Computed values

Within r2SCAN with HSE06 band edges, Ga replacing Pb in Pb<sub>2</sub>ZrTiO<sub>6</sub> (PZT 50/50) (No. 160) (at the 3a Wyckoff position with 9 O nearest neighbours, average distance 2.77 Å) (remark: such peaks were too low in GaN; this method missed its lab check on levels) is found to have an E<sub>em</sub> (radiative h⁺ capture, initial charge -1) of 0.77 eV.
Within r2SCAN with HSE06 band edges + a polaron self-interaction correction, the Al interstitial in tetragonal zirconia (remark: a lower state may be missing; a charge may not be stable; such peaks were too low in GaN) is found to have an E<sub>em</sub> (radiative h⁺ capture, initial charge +2) of 3.84 eV.
Sb replacing Se in monoclinic arsenic triselenide (Wyckoff position 4e, coordinated by 2 As at 2.45 Å on average) was studied in r2SCAN+rVV10 with HSE06 band edges (remark: such peaks were too low in GaN; this method missed its lab check on levels), where its E<sub>em</sub> (radiative h⁺ capture, initial charge -1) equals 0.88 eV.
Within r2SCAN with HSE06 band edges, the Au interstitial in α-quartz silica (No. 154) (remark: a lower state may be missing; such peaks were too low in GaN) is found to have an E<sub>em</sub> (radiative h⁺ capture, initial charge -1) of 3.85 eV.
C on Ga's site in zinc-blende GaP (F-43m) was studied in r2SCAN with HSE06 band edges (remark: such peaks were too low in GaN; this method missed its lab check on levels), where its peak emission energy E<sub>em</sub> for electron capture at charge +1 (if radiative) equals 0.92 eV.
Within r2SCAN+rVV10 with HSE06 band edges, the Ni interstitial in 2H-molybdenum diselenide (remark: a lower state may be missing; such peaks were too low in GaN) is found to have a peak emission energy E<sub>em</sub> for electron capture at charge +1 (if radiative) of 1.15 eV.
As replacing Zn in zincblende zinc telluride was studied in r2SCAN+rVV10 with HSE06 band edges (remark: a charge may not be stable; such peaks were too low in GaN), where its E<sub>em</sub> (radiative h⁺ capture, initial charge 0) equals 0.57 eV.
Ni on Ga's site in alpha-Ga2O3 (R-3c) was studied in r2SCAN with HSE06 band edges (remark: such peaks were too low in GaN; this method missed its lab check on levels), where its peak emission energy E<sub>em</sub> for electron capture at charge 0 (if radiative) equals 1.28 eV.
Within r2SCAN with HSE06 band edges, interstitial B in alpha-Si3N4 (P31c) (remark: a lower state may be missing; such peaks were too low in GaN) is found to have an E<sub>em</sub> (radiative h⁺ capture, initial charge -1) of 2.75 eV.
Within r2SCAN with HSE06 band edges, Ga replacing Y in cubic yttrium oxide (No. 206) (at the 8a Wyckoff position with 6 O nearest neighbours, average distance 2.28 Å) (remark: such peaks were too low in GaN) is found to have an E<sub>em</sub> (radiative h⁺ capture, initial charge -2) of 2.80 eV.
Fe replacing Zn in sphalerite zinc selenide was studied in r2SCAN with HSE06 band edges (remark: such peaks were too low in GaN; this method missed its lab check on levels), where its peak emission energy E<sub>em</sub> for electron capture at charge +1 (if radiative) equals 1.44 eV.
Ru on Ti's site in anatase TiO2 (I41/amd) was studied in r2SCAN with HSE06 band edges (remark: such peaks were too low in GaN), where its E<sub>em</sub> (radiative h⁺ capture, initial charge 0) equals 1.82 eV.
Within r2SCAN with HSE06 band edges, Co on Sc's site in ScAl7N8 (Cm) (an ordered alloy) (remark: such peaks were too low in GaN; this method missed its lab check on levels) is found to have an E<sub>em</sub> (radiative h⁺ capture, initial charge -1) of 2.18 eV.
Within r2SCAN+rVV10 with HSE06 band edges, La replacing Mo in 2H-molybdenum disulfide (remark: the carriers may be the host's own; not converged with the cell's size; such peaks were too low in GaN; this method missed its lab check on levels) is found to have a peak emission energy E<sub>em</sub> for electron capture at charge 0 (if radiative) of 1.04 eV.
B replacing O in rutile tin dioxide was studied in r2SCAN with HSE06 band edges (remark: an unsure finite-size correction; such peaks were too low in GaN), where its peak emission energy E<sub>em</sub> for electron capture at charge +4 (if radiative) equals 0.75 eV.
Within r2SCAN+rVV10 with HSE06 band edges + a polaron self-interaction correction, Ta replacing Hf in CdI2-type hafnium disulfide (remark: a charge may not be stable; such peaks were too low in GaN; this method missed its lab check on levels) is found to have an E<sub>em</sub> (radiative h⁺ capture, initial charge 0) of 1.11 eV.
Within r2SCAN with HSE06 band edges, Nb replacing Si in sinoite (disilicon dinitride oxide) (remark: such peaks were too low in GaN; this method missed its lab check on levels) is found to have an E<sub>em</sub> (radiative h⁺ capture, initial charge 0) of 2.31 eV.
Sn replacing C in 3C-silicon carbide was studied in r2SCAN with HSE06 band edges (remark: such peaks were too low in GaN), where its E<sub>em</sub> (radiative h⁺ capture, initial charge 0) equals 0.80 eV.
Bi replacing Ta in B-tantalum pentoxide (No. 15) was studied in r2SCAN with HSE06 band edges (remark: such peaks were too low in GaN), where its E<sub>em</sub> (radiative h⁺ capture, initial charge -1) equals 1.54 eV.
The Au interstitial in hexagonal boron nitride was studied in r2SCAN+rVV10 with HSE06 band edges (remark: a lower state may be missing; such peaks were too low in GaN), where its E<sub>em</sub> (radiative h⁺ capture, initial charge 0) equals 2.16 eV.
As on N's site in InAl7N8 (Cm) (an ordered alloy, on the 2a site with 4 Al neighbours at a mean 1.94 Å) was studied in r2SCAN with HSE06 band edges (remark: such peaks were too low in GaN), where its peak emission energy E<sub>em</sub> for electron capture at charge +1 (if radiative) equals 2.54 eV.
Within r2SCAN with HSE06 band edges + a polaron self-interaction correction, Mg replacing Al in YAG garnet (at the 16a Wyckoff position with 6 O nearest neighbours, average distance 1.92 Å) (remark: a charge may not be stable; such peaks were too low in GaN; this method missed its lab check on levels) is found to have a peak emission energy E<sub>em</sub> for electron capture at charge 0 (if radiative) of 3.93 eV.
Within r2SCAN with HSE06 band edges, the Mo interstitial in ceria (CeO<sub>2</sub>) (No. 225) (remark: a lower state may be missing; an unsure finite-size correction; such peaks were too low in GaN) is found to have a peak emission energy E<sub>em</sub> for electron capture at charge +4 (if radiative) of 1.61 eV.
Mg on Hf's site in HfO2 (P42/nmc) was studied in r2SCAN with HSE06 band edges (remark: such peaks were too low in GaN), where its peak emission energy E<sub>em</sub> for electron capture at charge +2 (if radiative) equals 1.35 eV.
Within r2SCAN+rVV10 with HSE06 band edges, Ba replacing W in 2H-tungsten diselenide (remark: such peaks were too low in GaN) is found to have an E<sub>em</sub> (radiative h⁺ capture, initial charge -2) of 0.97 eV.
Within r2SCAN with HSE06 band edges, Fe on Al's site in MgAl2O4 spinel (Fd-3m) (remark: such peaks were too low in GaN; this method missed its lab check on levels) is found to have an E<sub>em</sub> (radiative h⁺ capture, initial charge -1) of 3.52 eV.
The Co interstitial in cubic perovskite strontium titanate was studied in r2SCAN with HSE06 band edges (remark: a lower state may be missing; such peaks were too low in GaN), where its peak emission energy E<sub>em</sub> for electron capture at charge +3 (if radiative) equals 1.07 eV.
Within r2SCAN with HSE06 band edges, Ga replacing Ca in CaF<sub>2</sub> (calcium fluoride) (No. 225) (remark: such peaks were too low in GaN; this method missed its lab check on levels) is found to have an E<sub>em</sub> (radiative h⁺ capture, initial charge -1) of 3.35 eV.
Cu on Be's site in wurtzite BeO (P63mc) was studied in r2SCAN with HSE06 band edges (remark: such peaks were too low in GaN; this method missed its lab check on levels), where its peak emission energy E<sub>em</sub> for electron capture at charge 0 (if radiative) equals 4.30 eV.
Zr replacing Mg in MgZn<sub>7</sub>Se<sub>8</sub> (No. 216) (alloy with an ordered atomic arrangement) was studied in r2SCAN with HSE06 band edges (remark: such peaks were too low in GaN), where its E<sub>em</sub> (radiative h⁺ capture, initial charge +1) equals 1.23 eV.
Within r2SCAN with HSE06 band edges, Co replacing Al in rhombohedral aluminum fluoride (remark: such peaks were too low in GaN; this method missed its lab check on levels) is found to have a peak emission energy E<sub>em</sub> for electron capture at charge 0 (if radiative) of 3.94 eV.
Within r2SCAN with HSE06 band edges, Ta replacing B in Al<sub>7</sub>BN<sub>8</sub> (No. 8) (alloy with an ordered atomic arrangement) (remark: such peaks were too low in GaN) is found to have an E<sub>em</sub> (radiative h⁺ capture, initial charge +1) of 2.31 eV.